DFT results

## YScCF2 (P3m1)
HSE06 results
calculated E<sub>gap</sub>: 2.0 eV

## Y<sub>2</sub>Ir<sub>2</sub>In (Immm)
r2SCAN results
Re(ε) at 633 nm: 2.7
dielectric loss factor ε″ at 633 nm wavelength: 14

## BaSrSn<sub>3</sub> (Cmcm)
r2SCAN results
zz component of the Ba electric-field-gradient tensor in its principal axis system: -4.41 ×10²¹ V/m²
Ba quadrupolar asymmetry parameter η<sub>Q</sub>: 0.09
absolute value of eQV_zz/h at the barium nucleus: 25.1 MHz
max. NQR freq. (Ba): 12.6 MHz
zz component of the Sr electric-field-gradient tensor in its principal axis system: 1.29 ×10²¹ V/m²
Sr quadrupolar asymmetry parameter η<sub>Q</sub>: 0.63

## Bi<sub>2</sub>CuHfS<sub>5</sub> (Cmc2<sub>1</sub>)
r2SCAN+rVV10 results
Drude plasma energy ħΩ_p: 1.90 eV
v<sub>F</sub>,rms: 3.85 ×10⁵ m/s
product of resistivity and mean free path: 55.9 ×10⁻¹⁶ Ω m²
minimum plasma frequency: 0.95 eV
maximum plasma frequency: 2.81 eV
product of resistivity and electron mean free path along the most favourable axis: 26.3 ×10⁻¹⁶ Ω m²